Calculated properties

cubic MgScPtRh intermetallic [F-43m] / DFT-r2SCAN / energy of formation -1.0 eV per atom
orthorhombic Al2 As5 B2 In1 [Imm2] / DFT (LDA) / energy of formation -0.1 eV per atom
Cu2AsTe [P-6m2] / SCAN / energy of formation 0.0 eV per atom
orthorhombic Ge4 S1 Se2 Te1 [Cmmm] / DFT-PBEsol / energy of formation -0.2 eV per atom
tetragonal LiHf2Ti intermetallic [P4/mmm] / MACE-MPA-0 (machine-learned potential) / energy of formation 0.1 eV per atom
cubic Ca2AgCd intermetallic [Fm-3m] / DFT-HSE06 / energy of formation -0.3 eV per atom
tetragonal TaZnGaAl intermetallic [I-4m2] / SCAN (remark: doubtful: it includes the strain energy of another functional's geometry) / energy of formation -0.2 eV per atom
trigonal strontium indium tin hydride SrInSnH [P3m1] / DFT-r2SCAN / energy of formation -0.5 eV per atom
tetragonal ZrV4Mo3 intermetallic [P4/mmm] / PET-OMat-S (machine-learned potential) / energy of formation 0.0 eV per atom
rhombohedral silver rhodium telluride AgRhTe2 [R-3m] / MS1 / energy of formation -0.3 eV per atom
tetragonal Zr5Ag intermetallic [P4/mmm] / DFT (LDA) (remark: doubtful: it includes the strain energy of another functional's geometry) / energy of formation 0.0 eV per atom
monoclinic Mg1 Pb1 S5 Se1 Sn4 [Pm] / MACE-MPA-0 (machine-learned potential) / energy of formation -0.6 eV per atom
orthorhombic tungsten vanadium nitride WV3N4 [Cmm2] / DFT-PBEsol / energy of formation -1.2 eV per atom
Si3P4 [Fd-3m] / WC / energy of formation -0.1 eV per atom
orthorhombic titanium tungsten nitride Ti3WN2 [Imma] / DFT-HSE06 / energy of formation -1.1 eV per atom
ZrIrPtAu [Pmmm] / DFT-r2SCAN / energy of formation -0.7 eV per atom